amorphous In-Ga oxide (In:Ga = 2:1), O atom (bonded to 2 In and 1 Ga at 1.94 to 2.14 Å), defect-free, quenched sample 1 by HSE06 on r2SCAN geometries (remark: such values missed their lab check; a learned potential made the glass) → quadrupole coupling C_Q of ¹⁷O 4.27 MHz
elementary step SiClCH2CHCH2* → CH2CHCH2* + SiCl* on Ni-terminated δ-phase Ni2Si(100) (b < a < c setting) by harmonic transition-state theory on optB88-vdW//rev-vdW-DF2 (remark: the same calculation in rev-vdW-DF2 missed its lab check on barriers; the surface itself rearranges) → log10 of the forward rate constant in s⁻¹ (200 °C) 5.9, log10 of the forward rate constant in s⁻¹ (300 °C) 7.2, log10 of the forward rate constant in s⁻¹ (400 °C) 8.1, log10 of the backward rate constant in s⁻¹ (300 °C, per site at unit coverages) 6.9
single Ni atom on suspended single-layer InSe with one V_Se in the top face by RPBE on r2SCAN+rVV10 geometries (remark: the same calculation in r2SCAN+rVV10 missed its lab check) → binding energy (at its deepest site, against the free atom, positive if bound) 4.31 eV, energy relative to the free atom (at the transition state for passing through) -2.19 eV
Si0.5Ge0.5(100)-(2×1), with one Cl on each dimer atom, etch step (*Ge)2(*GeCl)SiCl → the surface without it + SiCl2(g) (SiCl2 leaving, with its neighbour's Cl), at the Si that starts bonded to Cl at 2.04, Ge at 2.38, Ge at 2.39 and Ge at 2.46 Å, whose 2.39 Å bond breaks, whose 2.38 Å bond breaks, whose 2.46 Å bond breaks, 1.22 nm² cell by r2SCAN+rVV10 (remark: its k-points omit Γ, so the gap may be too wide; one random arrangement of the alloy) → highest occupied level of the slab (before the step, relative to vacuum) -6.30 eV, lowest unoccupied level of the slab (before the step, relative to vacuum) -4.82 eV
AuLaSb in #194, r2SCAN-optimized geometry by PBEsol + Boltzmann transport with a constant mean free path (remark: the same calculation in r2SCAN missed its lab check; without dispersion, so weakly bound layers or chains may lie too far apart; its Fermi surface is small, so slight doping could change this greatly) → ordinary weak-field Hall coefficient at 295 K (negative if electron-like) (field along a) 192 ×10⁻¹⁰ m³/C, ordinary weak-field Hall coefficient at 295 K (negative if electron-like) (field along c) 238 ×10⁻¹⁰ m³/C, ordinary weak-field Hall coefficient at 295 K (negative if electron-like) (averaged over directions) 207 ×10⁻¹⁰ m³/C
an isolated pair of neutral Fe and As atoms, lowest electronic state found, relative to the separate atoms by scalar-relativistic Hartree-Fock (remark: not checked against measurements) → interaction energy (1.2 Å apart) 44.28 eV, interaction energy (1.3 Å apart) 29.02 eV, interaction energy (1.4 Å apart) 19.29 eV, interaction energy (1.5 Å apart) 13.06 eV, interaction energy (1.6 Å apart) 8.913 eV, interaction energy (1.8 Å apart) 3.904 eV
(2×1)-O/Mo(110) with 1/2 ML of O at 3-fold sites, inhibitor layer of butanethiol (bound by BuSH → C4H9S* + ½ H2), 1.82 nm² supercell by r2SCAN+rVV10 (remark: this method missed its lab check on layers' densities and losses) → reaction energy per added molecule (from 0 to 0.6 per nm²) -2.23 eV, reaction energy per added molecule (from 0.6 to 1.1 per nm²) -2.18 eV, reaction energy per added molecule (from 1.1 to 1.7 per nm²) -2.11 eV, reaction energy per added molecule (from 1.7 to 2.2 per nm²) -2.07 eV, reaction energy per added molecule (from 2.2 to 2.8 per nm²) -2.10 eV, reaction energy per added molecule (from 2.8 to 3.3 per nm²) -1.85 eV
rutile cell of 8 TiO<sub>2</sub> formula units with substitution of 2 In for Ti and 2 Cl for O, lowest arrangement found, stress-free, space group Imma by r2SCAN+rVV10 (remark: not checked against measurements) → effective coordination number of In 5.5, largest displacement of In from its ideal site 0.00 Å, largest displacement of O from its ideal site 0.27 Å, largest displacement of Cl from its ideal site 0.17 Å
CF2 adsorbed on bare Cu2O(111), coverage 0.81 per nm², reacted: split into CF (on Cu and O) and F (on Cu), 1 C-F bond opened by ωB97M-V//r2SCAN+rVV10 (remark: not checked against measurements; other products may be lower) → reactive adsorption energy from the gas (negative if exothermic) -3.04 eV
amorphous Si<sub>3</sub>N<sub>4</sub> with surface densities of 4.3 NH<sub>2</sub> and 4.3 NH per nm², reaction N-H* + Ru(EtCp)2 → N-Ru(EtCp)* + EtCpH (Ru(EtCp)2 = bis(ethylcyclopentadienyl)ruthenium) at a full inhibitor layer of 2,2,6,6-tetramethyl-3,5-heptanedione (enol) (bound by Hthd + NH2* → C11H19O2* + NH3; 1.7 per nm²), less one molecule per cell,, A = 1.16 nm², P = 10 Pa by transition-state theory on ωB97M-V//r2SCAN+rVV10 (remark: not checked against measurements; its edge-sharing tetrahedra may be unusually reactive; one patch of a glass that a learned potential made; the reference layer relaxed to a lower form; the slab has a lower form; with estimated vibrations) → log10 of the reverse rate constant in s⁻¹ (250 °C) 5.7, Arrhenius activation energy of desorption of the gaseous product (250 °C) 1.61 eV, log10 of the rate constant of desorption of the gaseous product in s⁻¹ (250 °C) 2.9
4H-SiC in #186, point defect Ti<sub>C</sub>, 4H structure, Ti relaxed to an interstitial-like position next to the vacant hexagonal carbon site, defect charge +2 by r2SCAN → distance from Ti to C (the 2 nearest C among the neighbors of Ti and of its starting site) 2.14 Å, stretching force constant between Ti and C (the 2 nearest C among the neighbors of Ti and of its starting site) 7.8 eV/Å², distance from Ti to Si (the nearest Si among the neighbors of Ti and of its starting site) 2.23 Å, stretching force constant between Ti and Si (the nearest Si among the neighbors of Ti and of its starting site) 16.2 eV/Å², distance from Ti to Si (the 2nd to 3rd nearest Si among the neighbors of Ti and of its starting site) 2.34 Å, stretching force constant between Ti and Si (the 2nd to 3rd nearest Si among the neighbors of Ti and of its starting site) 12.0 eV/Å²
gas-phase dissociative electron attachment e⁻ + i-C3F7I → CF3CFI + CF3⁻, parent molecule: heptafluoro-2-iodopropane by B2GP-PLYP-D3(BJ)//ωB97X-D3(BJ) (remark: not checked against measurements) → thermochemical threshold energy at 0 K 1.97 eV
amorphous 3:1:2 indium-gallium-zinc oxide, O atom (neighbours In at 2.11 Å (which has 4 O), In at 2.19 Å (6 O), In at 2.22 Å (6 O), In at 2.35 Å (6 O); 2.61 Å from the defect) at an O vacancy (charge +1; the missing O was bonded to 2 In and 1 Ga; nearest metals Ga at 1.7 Å, In at 2.2 Å, In at 2.4 Å, Ga at 3.2 Å and Zn at 3.4 Å) by r2SCAN (remark: not checked against measurements; a learned potential made the glass; it may ionize in a larger cell; this form is never the stable one in HSE06) → isotropic ¹⁷O hyperfine coupling -79.0 MHz, principal ¹⁷O hyperfine value (smallest in size) -62.0 MHz, principal ¹⁷O hyperfine value (middle in size) -63.0 MHz, principal ¹⁷O hyperfine value (largest in size) -111 MHz
GeAsSe in #52, point defect P<sub>i</sub> by r2SCAN+rVV10 with HSE06 band edges (remark: a lower state may be missing) → transition level above valence band (0/-1) 1.03 eV, transition level below conduction band (0/-1) 1.24 eV
[Si(C<sub>2</sub>H<sub>4</sub>NO<sub>2</sub>)(OH)<sub>4</sub>]⁻(aq), trigonal bipyramidal, singlet, ligand bound by 1 amine N; ligand, in any protonation state: glycinate by B3LYP-D4/C-PCM with no outer waters → O-H bond length of the most positive H 0.968 Å, zero-point energy 338.2 kJ/mol, coordination number of Si 5
clean Ru(0001) surface, Hf(NO3)4 adsorbed on a full inhibitor layer of acetylacetone (enol) (bound by Hacac → C5H7O2* + ½ H2; 2.5 per nm²), 1.57 nm² supercell by transition-state theory on rev-vdW-DF2//r2SCAN+rVV10 (remark: not checked against measurements; it binds more strongly between the inhibitors; the adsorbed precursor is ionized, so this holds only at about one per cell; with estimated vibrations) → Arrhenius activation energy of molecular desorption (250 °C) 0.78 eV, log10 of the rate constant of molecular desorption in s⁻¹ (150 °C) 8.3, log10 of the rate constant of molecular desorption in s⁻¹ (250 °C) 10.1, log10 of the rate constant of molecular desorption in s⁻¹ (350 °C) 11.3
a-Si:H with C_H = 10 at.% (simulation cell: H<sub>12</sub>Si<sub>108</sub>), one triplet O2 molecule, at the migration bottleneck of one glass model, centred 1.32 Å from the nearest atom before gas insertion, tightest contact 2.11 Å from guest O to host H by rev-vdW-DF2 on r2SCAN+rVV10 geometries (remark: not checked against measurements; a learned potential made the glass; the search can miss sites where the gas takes an electron or reacts; for the intact gas, which may also react with the glass; the gas reacts beyond the saddle; another electronic state may be lower) → barrier to permeation (highest point of the easiest path through the glass, relative to the free gas) 1.07 eV, barrier to diffusion (highest point of the easiest path through the glass, relative to the lowest site) 1.16 eV
B<sub>4</sub>C in #8, point defect Cl<sub>i</sub> by HSE06 (remark: a lower state may be missing; the host's gap may be too narrow; this method missed its lab check) → transition level above valence band (-2/-3) 2.93 eV, transition level below conduction band (-2/-3) 0.87 eV
B2 RuSi by rev-vdW-DF2 in VASP → formation energy -0.59 eV/atom; vs experiment: RuSi (phase not stated): formation enthalpy -67 kJ/mol (298 K)
reaction of HF with GeH<sub>2</sub>(OH)–SnH<sub>3</sub> (model compound for GeSn) that cleaves the Ge–Sn linkage in aqueous solution, 3 additional explicit waters, etchant concentration 1 mol/L, associative mechanism, alternative to the lowest-energy path located by PBE0-D3(BJ)/SMD//B3LYP-D4 (remark: this method missed its lab check; rough, as a constrained structure stands in for a saddle) → Gibbs energy barrier at 25 °C (largest rise from the reactants or any minimum reached first) 118.7 kJ/mol
gas-phase dissociation CoCl2(py) → CoCl2 + pyridine, py: pyridine by B2GP-PLYP-D3(BJ)//ωB97X-D3(BJ) (remark: not checked against measurements) → bond dissociation energy at 0 K 1.38 eV
gaseous OsH⁻, triplet, anion of: osmium monohydride by PBE0-D3(BJ)//ωB97X-D3(BJ) (remark: the singlet is spin-contaminated, so the true gap is probably about twice this; a ground state's spin is unsure) → electronic energy of the singlet relative to the triplet 0.41 eV
additional manganese atom in the amorphous SiO<sub>2</sub> matrix, total charge +2, E<sub>F</sub> halfway between the band edges, sample mean over cells with the metal at each cell's lowest-energy site by HSE06 on r2SCAN geometries (remark: not checked against measurements; a learned potential made the glass) → solution energy (against a free Mn atom) -1.32 eV
gaseous NC4H8⁻, singlet, anion of: the neutral radical of the pyrrolidino ligand by ωB97X-D3(BJ) → zero-point energy 3.089 eV